Simulation summary

At the r2SCAN+rVV10 level, AsH3 adsorbed on bare Si(100), with buckled dimers (p(2×2)) (coverage 0.85 per nm², intact) (remark: at best metastable, as a reacted form is lower in r2SCAN+rVV10) shows an adsorbate charge state from Bader charge analysis (net charge, electron gain negative) of 0.07 e and a vacuum level shift upon adsorption of -0.75 eV.

At the HSE06 level, As incorporated on the Hf sublattice in monoclinic HfO$_{2}$ (charge 0, spin 1/2, about C1 symmetry, nucleus: O with 1 As at 1.81 Å and 2 Hf at 2.12 to 2.14 Å, 1.81 Å from the atom with the most spin) (remark: this charge is never the stable one) shows a principal component of A(¹⁷O) with the smallest absolute value of 3.58 MHz, a ¹⁷O principal hyperfine coupling constant (middle by magnitude) of 4.03 MHz, a ¹⁷O principal hyperfine coupling constant (largest in magnitude) of -24.7 MHz and a core-polarization contribution to the ¹⁷O isotropic hyperfine coupling constant of 7.45 MHz.

At the rev-vdW-DF2 level, cyclo[C(CHCH3)CHCHCHCH] adsorbed on Si-terminated NiSi2(111) shows a smallest bond length between C of the adsorbate and Si of the surface of 2.01 Å and a longest intra-adsorbate C-C bond length of 1.53 Å.

At the transition-state theory on r2SCAN+rVV10 level, the reaction Al-O + NH3 → Al-NH2 + H-O of one molecule with one Al-O bond in Al$_{2}$O$_{3}$ with an amorphous structure (single reaction site picked for a low TS: breaking bond 1.88 Å, first shell of attacked Al 5 O, first shell of leaving O 3 Al, angles to the bond at leaving atom 94° and 131°) (remark: not checked against measurements; a learned potential made the glass; other bonds change too; the search is unsure in glasses with a metal; the attacked bond doesn't fully break; no tunnelling or back reaction) shows a base-10 logarithm of the per-bond reaction rate in s⁻¹ under equilibrium with the gas phase (p = 1 bar, T = 400 °C) of 1.6 and a base-10 logarithm of the per-bond reaction rate in s⁻¹ under equilibrium with the gas phase (p = 1 bar, T = 900 °C) of 3.0.

According to r²SCAN, a Ga atom (bonded to 4 O; 3.94 Å from the defect) at an O vacancy holding two H (charge 0; as two H on metals; the missing O was bonded to 2 Ga and 1 Zn; nearest metals Ga at 1.7 Å, Ga at 1.9 Å, Zn at 3.4 Å, In at 3.9 Å and Ga at 4.1 Å) in amorphous InGaZnO$_{4}$ with a low mass density of 5.24 g cm⁻³ (remark: such values missed their lab check; a learned potential made the glass) has a quadrupole interaction constant C_Q of the ⁷¹Ga nucleus of -13.7 MHz and a η (EFG) of 0.70.

According to transition-state theory on optB88-vdW//r2SCAN+rVV10, trihydrido(trimethylamine)aluminium adsorbed on amorphous Si3N4 with 4.3 NH2 and 4.3 NH per nm² (1.16 nm² cell) (remark: not checked against measurements; one patch of a glass that a learned potential made; the slab has a lower form) has an activation energy of non-dissociative desorption at 250 °C (Arrhenius) of 1.03 eV, a log10 of the molecular desorption rate constant in s⁻¹ at 150 °C of 5.2, a log10 of the molecular desorption rate constant in s⁻¹ at 250 °C of 7.6, a log10 of the molecular desorption rate constant in s⁻¹ at 350 °C of 9.2 and a log10 of the molecular desorption rate constant in s⁻¹ at 450 °C of 10.3.

At the r2SCAN + defect scattering theory level, oxygen displaced off-center from the nickel lattice site in Al3 Ni2 (P-3m1, trigonal) (remark: not checked against measurements; another form has nearly the same energy) shows an average residual resistivity per at.% over crystal directions, dilute limit of 23.4 μΩ cm per at.%, a specific residual resistivity along the a axis (dilute limit) of 20.0 μΩ cm per at.% and an out-of-plane (c-axis) residual resistivity per at.%, dilute limit of 30.2 μΩ cm per at.%.

At the r²SCAN level, an In atom (neighbours O at 2.09, 2.23, 2.24, 2.34 and 2.58 Å; H at 1.83 Å; nearest metal In at 3.19 Å; 1.83 Å from the defect) at an O vacancy holding one H (charge -1; as H on metal; the missing O was bonded to 3 In; nearest metals In at 1.4 Å, In at 1.9 Å, In at 2.3 Å, In at 3.1 Å and In at 3.8 Å) in glassy In$_{2}$O$_{3}$ (remark: not checked against measurements; a learned potential made the glass; metals trap two of the electrons, and in HSE06 such forms are almost never as stable as charge +1; without the cell's charged background, about 0.2 eV higher per unit of positive charge; with the core hole its sign may differ) shows an initial-state In 1s binding energy relative to the average for indium in the defect-free film of 0.43 eV and a defect-induced initial-state shift in the In 1s binding energy of the same atom of 0.22 eV.